DFT results

InGaS2 in P-6m2, on the lattice of InGaSe2 by PBE0@PBE => theoretical E$_{gap}$ 1.91 eV